Simulation summary

DFT-r2SCAN predicts that Tl2TaF7 (space group C2/c) has a ΔH_f of -3.0 eV/atom.
r2SCAN+U+rVV10 predicts that Fe2NbBr8 (space group C2/m) has a ΔH_f of -0.8 eV/atom.